DFT results

[r2SCAN+rVV10] RbGd₂AgS₄ [#63]: Neel temperature = 6.7 K, mean-field estimate of the ordering temperature = 12 K, paramagnetic Curie temperature θ_p = -17 K, energy span of the magnon dispersion = 1.0 meV, maximum spin wave speed c_max = 0.50 km/s, lowest spin-wave speed c_min = 0.17 km/s
[r²SCAN] Rb₂Pd(IO₃)₆ [#148]: heat of formation = -0.6 eV/atom
[r²SCAN] MnRhPtGa [Pmmm]: interband ε_2 at 3 eV = 17, interband ε_2 at 5 eV = 8.3
[r²SCAN] TiV₃S₈ [#186]: electron occupation of the 3d subshell per titanium atom = 2.6, electron occupation of the 3d subshell per vanadium atom = 3.7, band center ε_3d − E_F of occupied V states = -2.55 eV, electron occupation of the 3p subshell per sulfur atom = 4.5, band center ε_3p − E_F of occupied S states = -3.05 eV
[r2SCAN+rVV10] Cs₂CuCl₃ [#15]: electron DOS mass m_de = 0.42 m_0, effective density of states for electrons at T = 300 K = 6.9e+18 cm^-3, splitting between the lowest and second-lowest conduction bands = 0.92 eV, hole effective mass = 16 m_0, m_dh* = 18 m_0, N_v at 300 K = 1.8e+21 cm^-3
[r2SCAN+rVV10 shifted to the HSE06 gap] C₁₄H₁₂N₂O₆ [#14]: absorption threshold for vertical transitions at α = 1 μm⁻¹ = 3.54 eV, calculated absorption onset relative to the band gap = 0.04 eV, absorption threshold for vertical transitions at α = 10 μm⁻¹ = 3.55 eV, α_direct at λ = 589 nm = 0.00 per μm, theoretical maximum power conversion efficiency of a 0.5 μm thick solar cell from direct absorption = 1.1 %
[r2SCAN+rVV10] NbMoSe₅ [#11]: bulk resistivity times mean free path along the axis where the product is largest = 835 ×10⁻¹⁶ Ω m²
[r2SCAN+U] K4CeAc3O8 [R-3m]: local magnetic moment on Ce = 0.94 μ_B